{"formula": "vacancy of O at the head-to-tail 90° domain wall on (011) in polar orthorhombic (Pca21) HfO2", "case": "a twin that exchanges b and c, by the operation (a,c,b), charge +2, defect at (0.25, 0.75, 0.75) of the non-polar parent's cell, 3-fold O site, one defect per 74 Å² of wall, wall moving with oxygen staying in its cation tetrahedron", "xc": "HSE06 on r²SCAN+rVV10 geometries", "remark": "not checked against measurements", "domain-wall motion barrier without the defect, for the same wall area [eV]": 0.060}
{"formula": "bare Cu(111)", "case": "tetrakis(dimethylamido)hafnium adsorbed on a full inhibitor layer of methanesulfonic acid (bound by MeSO3H → CH3SO3* + ½ H2; 5.4 per nm²), less one molecule per cell,, 1.48 nm² cell", "xc": "rev-vdW-DF2//r²SCAN+rVV10", "remark": "not checked against measurements; the inhibitors move aside, over an unknown barrier; the reference layer relaxed to a lower form", "energy of molecular adsorption, with negative values meaning bound [eV]": -1.09}
{"formula": "anatase-type TiO2 with Ti-site co-doping by 2 Mg and 4 Ta per 12 formula units", "case": "most stable of the configurations tested, unstressed P-1 structure", "xc": "PBEsol", "remark": "not checked against measurements", "min. optical phonon freq. at Γ (36 atoms/cell, no NAC) [1/cm]": 71, "highest Γ-point optical phonon frequency (36-atom cell, without LO-TO splitting) [1/cm]": 868}
{"formula": "amorphous InGaZnO4 (cooled at 3 K/ps)", "case": "O atom (bonded to 2 In, 1 Ga and 1 Zn; 3.63 Å from the defect) at an O vacancy (charge 0; the missing O was bonded to 1 In and 2 Ga; nearest metals Ga at 1.7 Å, In at 1.9 Å, Ga at 2.4 Å, In at 3.3 Å and Ga at 3.4 Å)", "xc": "r2SCAN", "remark": "not checked against measurements; a learned potential made the glass; with the core hole its sign may differ", "O 1s XPS binding energy shift (initial-state approximation) referenced to the mean of all O sites in the defect-free film [eV]": 0.52, "initial-state chemical shift of the O 1s XPS binding energy from the same atom's defect-free value [eV]": -0.17}
{"formula": "zinc oxide (ZnO)", "case": "zinc-site magnesium, under the most favourable growth conditions for the dopant, Δμ_Mg = -2.66 eV and Δμ_Zn = 0 eV relative to the elemental phases", "xc": "r²SCAN with HSE06 band edges", "remark": "not checked against measurements", "formation energy at the VBM for charge state 0 [eV]": 0.19, "formation energy (E_F = E_g/2) [eV]": 0.19}
{"formula": "Rh(cod) adsorbed on Rh(211)", "case": "cod: 1,5-cyclooctadiene", "xc": "r²SCAN+rVV10//rev-vdW-DF2", "remark": "the same calculation in rev-vdW-DF2 missed its lab check; the slab's lower magnetic state isn't used", "formation energy (reference species: Rh(s), CH4(g), H2(g)) [eV]": 6.27}
{"formula": "clean m-ZrO2(-111)", "case": "C atom (bonded to H, N and C; one of 2 alike) of intact adsorbed pyridine, at a coverage of 0.75/nm²", "xc": "HSE06 ΔSCF on r²SCAN+rVV10 geometries", "remark": "its lab check passed, but had no case like this", "binding energy E_b of the carbon 1s level with respect to the vacuum level of the surface without adsorbates (calibrated to one measured line) [eV]": 291.45}
{"formula": "β-Si3N4", "sg": "P63/m", "case": "C on Si's site next to interstitial H, net spin 1 μB at charge 0 and 0 μB at charge -1, in a metastable form at charge -1", "xc": "DD-r²SCAN", "remark": "one charge is never the lowest (negative U); it has rearranged away from the named sites; such values missed their lab check", "reorganisation energy λ for q = 0, starting at the q = -1 equilibrium geometry [eV]": 1.72, "mean number of phonons emitted (Huang–Rhys factor) on relaxing in charge state 0 from the charge -1 geometry": 25, "effective phonon energy at charge 0, 0/-1 configuration coordinate [meV]": 65, "reorganisation energy λ for q = -1, starting at the q = 0 equilibrium geometry [eV]": 1.22, "mean number of phonons emitted (Huang–Rhys factor) on relaxing in charge state -1 from the charge 0 geometry": 15, "effective phonon energy at charge -1, 0/-1 configuration coordinate [meV]": 74}
{"formula": "corundum (Al2O3)", "case": "hydrogen interstitial, charge 0, spin 1/2, about S6 symmetry, nucleus: Al with 6 O at 1.85 to 1.97 Å, 5.51 Å from the atom with the most spin, mean of 6 alike", "xc": "HSE06", "remark": "this charge is never the stable one; the isotropic part lacks core polarization", "smallest-magnitude principal value of the ²⁷Al hyperfine tensor [MHz]": 1.06, "²⁷Al principal hyperfine constant A_ii (middle in magnitude) [MHz]": 1.09, "largest-magnitude principal value of the ²⁷Al hyperfine tensor [MHz]": 1.48}
{"formula": "dissociative electron ionisation of an isolated BeBr molecule into Be⁺, neutral Br and 2 outgoing electrons", "xc": "CCSD(T)//ωB97X-D3(BJ)", "remark": "not checked against measurements", "thermochemical threshold E_th(0 K) [eV]": 12.36}
{"formula": "2H-WS2", "case": "tungsten-site manganese", "xc": "r²SCAN+rVV10 with HSE06 band edges", "remark": "a further charge may be stable; this method missed its lab check", "most positive stable charge [e]": 1}
{"formula": "gas-phase ion-pair formation e⁻ + CoCl2(NCMe) → CoCl2⁻ + MeCN⁺ + e⁻", "case": "NCMe: acetonitrile", "xc": "r²SCAN-D4//ωB97X-D3(BJ)", "remark": "not checked against measurements", "thermochemical threshold E_th(0 K) [eV]": 10.08}
{"formula": "oxidative attack of H2O2 on the Si–Si bond of the SiGeSn model cluster Si(SiH3)(SnH3)(OH)-SiH3 in aqueous solution", "case": "3 additional explicit water molecules, 1 M etchant, single-step oxidation", "xc": "PBE0-D3(BJ)/SMD//B3LYP-D4", "remark": "this method missed its lab check", "G(reactant complex) − G(separated reactants) at 25 °C [kJ/mol]": 14.9, "Gibbs energy of the transition state relative to the separated reactants (2 Si-O bonds form, Si-Si breaks, O-O breaks and 4 H transfers, 25 °C) [kJ/mol]": 118.3, "ΔG of the product complex vs. separated reactants (25 °C) [kJ/mol]": -475.3}
{"formula": "MnI2⁺ + I + 2e⁻ channel in electron ionization of gaseous MnI3", "xc": "PBE0-D3(BJ)//ωB97X-D3(BJ)", "remark": "not checked against measurements; includes a large, rough spin-orbit shift", "thermochemical threshold E_th(0 K) [eV]": 10.27}
{"formula": "gas-phase reaction YCp2(nPr) → YCp2 + nPr", "xc": "a collision-limit estimate on CCSD(T)//PBE0-D3(BJ)", "remark": "not checked against measurements; the program warned about an electronic state", "log10 of the upper limit to the high-pressure-limit rate constant (s⁻¹) at 200 °C": -11.3, "log10 of the upper limit to the high-pressure-limit rate constant (s⁻¹) at 300 °C": -5.8, "log10 of the upper limit to the high-pressure-limit rate constant (s⁻¹) at 400 °C": -1.9}
{"formula": "N at the (10-13)[1-210] symmetric tilt grain boundary in hcp Ru", "case": "interstitial segregant, 2.25 atoms/nm² of boundary", "xc": "LAK + Landauer transport", "remark": "the same calculation in r2SCAN missed its lab check on pure metals' clean boundaries; may not be converged", "Δγ_GB (specific resistance change from the clean GB) [fΩ m²]": 0.076, "resistance-area product [fΩ m²]": 0.394, "R̄ [%]": 41.0, "Landauer G/A [×10¹⁵ S/m²]": 1.041}
{"formula": "CO adsorbed on non-crystalline SiO2 after drying, with strained, exposed Si atoms and 1.4 free OH per square nanometre", "case": "coverage 0.69 per nm², reacted: its C on 1 O and 1 Si, inserted into a surface bond, and in the surface 1 Si-O bond opened", "xc": "ωB97M-V//r²SCAN+rVV10", "remark": "the same calculation in r2SCAN+rVV10 missed its lab check; one small patch, and a learned potential made the glass; the surface is metastable, as it has a lower form; other products may be lower", "reactive adsorption energy relative to the gas-phase molecule (negative = exothermic) [eV]": -0.30}
{"formula": "orthorhombic yttrium platinum silicide (YPtSi)", "sg": "Pnma", "case": "r2SCAN-optimized geometry with lattice parameters b < a < c", "xc": "LAK", "ballistic conductance per unit area across the (001) plane [×10¹⁵ S/m²]": 0.367, "ballistic conductance per unit area across the (100) plane [×10¹⁵ S/m²]": 0.372, "ballistic conductance per unit area across the (010) plane [×10¹⁵ S/m²]": 0.587, "ballistic conductance per unit area across the (110) plane [×10¹⁵ S/m²]": 0.533, "ballistic conductance per unit area across the (101) plane [×10¹⁵ S/m²]": 0.370, "ballistic conductance per unit area across the (011) plane [×10¹⁵ S/m²]": 0.552}
{"formula": "clean (110) facet of W", "case": "reaction HfCp(NMe2)3 → C11H22HfN3* + H* (by C-H scission; HfCp(NMe2)3 = (cyclopentadienyl)tris(dimethylamido)hafnium) at a full inhibitor layer of ethanethiol (bound by EtSH → C2H5S* + ½ H2; 6.1 per nm²), 1.48 nm² supercell, gas pressure 10 Pa", "xc": "transition-state theory on optB88-vdW//r²SCAN+rVV10", "remark": "not checked against measurements; a product has no bond to the surface, and might desorb; an unconfirmed saddle; with estimated vibrations", "log10 of the site-normalized net reaction rate in s⁻¹ at 150 °C, with competing channels neglected": -33.9, "log10 of the site-normalized net reaction rate in s⁻¹ at 250 °C, with competing channels neglected": -28.8, "log10 of the site-normalized net reaction rate in s⁻¹ at 350 °C, with competing channels neglected": -25.3}
{"formula": "sinoite (Si2ON2)", "case": "silicon-site zirconium", "xc": "r2SCAN", "Zr–O nearest-neighbour bond length for charge +1 [Å]": 1.99, "Δr(Zr) from the lattice site, q = +1 [Å]": 0.29, "Zr–O nearest-neighbour bond length for charge 0 [Å]": 1.94, "Δr(Zr) from the lattice site, q = 0 [Å]": 0.23, "Zr–O nearest-neighbour bond length for charge -2 [Å]": 1.96, "Δr(Zr) from the lattice site, q = -2 [Å]": 0.57}
{"formula": "gas-phase oxidative addition RhCp(CO) + CH3CH2I → Rh(C2H5)CpI(CO)", "xc": "transition-state theory with Eckart tunneling on ωB97M-V//ωB97X-D3(BJ)", "remark": "this method missed its lab check on rates; overstated, as the saddle lies below the reactants; may be far slower at low pressure; backside and radical paths weren't searched", "log10 of the high-pressure-limit rate constant (cm³ molecule⁻¹ s⁻¹) at 100 °C": -13.9, "log10 of the high-pressure-limit rate constant (cm³ molecule⁻¹ s⁻¹) at 200 °C": -14.2, "log10 of the high-pressure-limit rate constant (cm³ molecule⁻¹ s⁻¹) at 300 °C": -14.4, "log10 of the high-pressure-limit rate constant (cm³ molecule⁻¹ s⁻¹) at 400 °C": -14.5}
{"formula": "amorphous InGaZnO_x (In/Ga/Zn molar ratio 3/1/1)", "case": "O atom (bonded to 3 In and 1 Ga at 1.95 to 2.18 Å), defect-free, melt-quenched sample 3", "xc": "LAK on r²SCAN geometries", "remark": "such values missed their lab check; a learned potential made the glass", "¹⁷O QCC (C_Q) [MHz]": 2.29}
{"formula": "monoclinic Al7BN8", "sg": "Cm", "case": "boron-site yttrium, ordered alloy, under the most favorable growth conditions for the defect, Δμ_Y = -1.6 eV and Δμ_B = -0.43 eV relative to the elemental phases", "xc": "r²SCAN with HSE06 band edges", "remark": "the host itself is unstable; the chemical potentials are unsure; not converged with the cell's size; not checked against measurements", "formation energy at the VBM for charge state 0 [eV]": -1.03, "formation energy (E_F = E_g/2) [eV]": -1.03}
{"formula": "organosilicate glass (SiCOH) with one methyl group to three Si (modelled as Si30C10O55H30)", "case": "reaction Si-O + H2O → Si-OH + H-O of one molecule with one Si-O bond, at one 1.6 Å bond picked as typical, with the attacked Si bonded to 4 O, and the leaving O to 2 Si at an angle of 164° to the bond, with the molecule beside it, before it reacts", "xc": "r²SCAN+rVV10", "remark": "the glass is a bond-switching model", "Si(attacked)–O(leaving) distance [Å]": 1.60, "distance between the attacked Si and the O of the molecule [Å]": 3.83, "internuclear distance r from the transferred H to the O of the attacking molecule [Å]": 0.97, "leaving O–transferred H separation [Å]": 3.61}
{"formula": "Si", "case": "pair made of the carbon interstitial and a substitutional gold dopant, spin-3/2 center with charge 0, near-Cs symmetry", "xc": "DD-PBE0 on HSE06 geometries", "remark": "such values missed their lab check; a state with opposed spins is lower; the ground state is unsure; not corrected for spin contamination; values under 150 MHz may be the supercell's; D's sign means little", "spin-spin contribution to the zero-field splitting D [MHz]": -243, "absolute value of the rhombic ZFS parameter E (spin-spin part) [MHz]": 78}
{"formula": "Fe + Ge system (two neutral atoms in free space)", "case": "pair potential normalized to the Coulomb repulsion of the bare nuclei, lowest electronic state obtained", "xc": "scalar-relativistic r²SCAN", "remark": "not checked against measurements", "screening function at r = 1.2 Å": 0.00365, "screening function at r = 1.3 Å": 0.00238, "screening function at r = 1.4 Å": 0.00150, "screening function at r = 1.5 Å": 0.000886, "screening function at r = 1.6 Å": 0.000453, "screening function at r = 1.8 Å": -8.94e-05}
{"formula": "gas-phase dissociative electron attachment e⁻ + GeH2(vinyl) → GeH(vinyl)⁻ + H", "xc": "r²SCAN-D4//ωB97X-D3(BJ)", "remark": "not checked against measurements", "thermochemical threshold E_th(0 K) [eV]": 1.27}
{"formula": "bond scission of adsorbed CNH that gives CN* and H* on cobalt (0001)", "xc": "r²SCAN+rVV10//rev-vdW-DF2", "remark": "the same calculation in rev-vdW-DF2 missed its lab check", "activation energy (E_a) relative to the adsorbed reactant state [eV]": 0.54}
{"formula": "amorphous InGaZnO_x (In/Ga/Zn molar ratio 2/3/1)", "case": "In atom (neighbours O at 2.06, 2.10, 2.10, 2.12 and 2.27 Å; nearest metal Zn at 2.99 Å; 5.24 Å from the defect) at an O vacancy (charge +1; the missing O was bonded to 2 Ga and 1 Zn; nearest metals Ga at 1.8 Å, Zn at 2.1 Å, Ga at 2.2 Å, Zn at 2.8 Å and Ga at 3.2 Å)", "xc": "r2SCAN", "remark": "not checked against measurements; a learned potential made the glass; it may ionize in a larger cell; this method's Ga and In couplings were 30 to 70% too small in two measured radicals; the isotropic part lacks core polarization; this form is never the stable one in HSE06", "¹¹⁵In isotropic hyperfine coupling constant [MHz]": 167, "principal value of A(¹¹⁵In) with the smallest magnitude [MHz]": 163, "principal ¹¹⁵In hyperfine coupling constant of intermediate magnitude [MHz]": 163, "largest-magnitude principal value of the ¹¹⁵In hyperfine tensor [MHz]": 176}
{"formula": "amorphous In-Ga oxide (In:Ga = 3:1)", "case": "O atom (neighbours Ga at 1.86 Å (which has 4 O), Ga at 1.92 Å (5 O), In at 2.14 Å (6 O)), defect-free, quenched sample 2, 1 eV broadening, energy scale calibrated to ZnO's measured peak", "xc": "r²SCAN with a full core hole", "remark": "not checked against measurements; a learned potential made the glass", "O K-edge XANES peak height (absolute cross section, peak 1 of 4) [Mb]": 1.01, "σ_peak (O K-edge, 2nd of 4 peaks) [Mb]": 0.78, "absolute height of the 3rd of 4 oxygen K-edge absorption peaks [Mb]": 0.67, "O K-edge absorption cross section at the 4th of 4 peaks [Mb]": 0.63}
{"formula": "interstitial Cl in the subsurface of Al-terminated θ-CuAl2(001)", "case": "1.4 Cl atoms/nm², lowest-energy site within 2.15 Å below the surface", "xc": "rev-vdW-DF2", "remark": "this method missed its lab check on pure metals", "Cl absorption energy relative to gas-phase HCl − ½ H2 (negative = exothermic) [eV]": 2.09, "ΔE relative to on-surface Cl [eV]": 3.67}
{"formula": "single Cu atom on free-standing graphene with a V_C monovacancy, 4% biaxial tensile strain", "xc": "r²SCAN+rVV10", "remark": "not checked against measurements; leaving the opening costs more", "penetration barrier through the sheet from the landing site [eV]": 0.53}